Computed values

| Formula | Case | Method | Remark | Result |
|---|---|---|---|---|
| prereaction complex for the ligand exchange Ga(C$_{2}$H$_{5}$)F$_{2}$(g) + Zn(C$_{2}$H$_{5}$)$_{2}$(g) → Ga(C$_{2}$H$_{5}$)$_{2}$F(g) + Zn(C$_{2}$H$_{5}$)F(g) | calculated as a singlet | ωB97X-D3(BJ) | - | distance between the Ga and F atoms whose bond is broken in the reaction 1.77 angstrom; MBO of the Ga–F bond that breaks in the reaction 0.88; distance between the Zn and C atoms whose bond is broken in the reaction 1.98 angstrom; MBO of the Zn–C bond that breaks in the reaction 0.91; Ga–C separation for the bond created by the reaction 3.28 angstrom; gallium-carbon bond order from Mayer analysis for the bond that the reaction forms 0.00 |
| P_Si near the interface of SiO$_{2}$ with the polar (0001) and (000-1) faces of 4H-SiC | 2.3 Å into the amorphous SiO2 from interface 2, the C face, (000-1), of 4H-SiC against SiO2, at a site bonded to 1 C + 3 O | HSE06 | one site in one model; a metastable level; this method missed its lab check | ε$_{vert}$(0 → -1) − E$_{VBM}$ of 4H-SiC 2.82 eV; relaxation energy after the vertical transition from charge 0 to -1 0.58 eV; ε$_{vert}$(-1 → 0) − E$_{VBM}$ of 4H-SiC 1.65 eV; relaxation energy after the vertical transition from charge -1 to 0 0.59 eV; ΔQ = (Σ m$_{i}$ ΔR_i²)^½ between charge states 0 and -1 1.6 amu^½ Å |
| zircon-type hafnium silicate | zinc substitutional on hafnium, charge -1, spin 1/2, about Cs symmetry, nucleus: O with 1 Si at 1.67 Å and 1 Hf at 2.16 Å, with the most spin | r2SCAN on HSE06 geometries | this charge is never the stable one | electric quadrupole interaction constant eQV_zz/h of O-17 -10.2 MHz; spin-up minus spin-down electron count in the atom's Voronoi cell 0.617 electrons |
| Si(100)-(2×1) with one Si–OH and one Si–H on every dimer (same-side OH ordering along the row) | reaction O-H* + O-Zr(C5H5)(NMe2)2* → (O)2Zr(C5H5)(NMe2)* + HNMe2 (later ligand exchange; following O-H* + ZrCp(NMe2)3 → O-Zr(C5H5)(NMe2)2* + HNMe2; the grafted Zr is bonded to one O of the surface), 1.18 nm² supercell | HSE06-D3(BJ)//r2SCAN+rVV10 | its k-points omit Γ, so the gap may be too wide; may be largely strain | calculated post-reaction bandgap of the thin slab with surface states included and any volatile product desorbed 1.97 eV; highest occupied orbital energy E$_{HOMO}$ of the reacted slab (vacuum level at zero, any gaseous product desorbed) -4.73 eV; E$_{LUMO}$ − E$_{vac}$ of the slab after reaction, with any gaseous byproduct removed -2.77 eV |
| N$_{2}$H$_{4}$* on rutile SnO$_{2}$(110) fluorinated with 4.7 on-top and 4.7 bridging F per nm² | undissociated, 0.78 molecules/nm² | RPBE-D3//r2SCAN+rVV10 | not checked against measurements; depends on the slab's thickness | adsorption energy E$_{ads}$ (negative = exothermic) -1.26 eV |
| 4H-silicon carbide | beryllium substitutional on silicon neighboring a magnesium substitutional on silicon, 4H polytype, charge 0, spin 1, on the hexagonal site of Si and the hexagonal site of Si, about C1 symmetry, nucleus: C with 3 Si at 1.85 to 1.86 Å and 1 Mg at 2.16 Å, 3.39 Å from the atom with the most spin | r2SCAN on HSE06 geometries | may be spin-contaminated | spin-up minus spin-down electron count in the atom's Voronoi cell 0.335 electrons |
| the aqueous cleavage of the Si-N bond of Si(NH2)2(OH)-N(SiH3)2 (a cluster model of silicon nitride) by HO2⁻ (keeping its O-O bond) | 3 further explicit waters, etchant at 1 mol/L, an alternative to the lowest path found, associative path | r2SCAN-D4/SMD//B3LYP-D4 | this method missed its lab check; ωB97M-V's Si-N barriers are far below those from measured etch rates | ΔG‡ at 25 °C (maximum rise in G from the reactants or any prior minimum) 55.9 kJ mol⁻¹ |
| a free-standing (101) film of 6 cation layers cut from anatase (I41/amd) TiO2 | 2×1 cell, bare, doped with 1 La for Ti and 1 interstitial H per 39 Å² cell, dopants in the middle layers | r2SCAN+rVV10 | not checked against measurements | mean doping-induced bond-vector change in cation layer 1 from the surface, averaged over both faces 0.03 angstrom; mean doping-induced bond-vector change in cation layer 2 from the surface, averaged over both faces 0.08 angstrom; mean doping-induced bond-vector change in cation layer 3 from the surface, averaged over both faces 0.47 angstrom |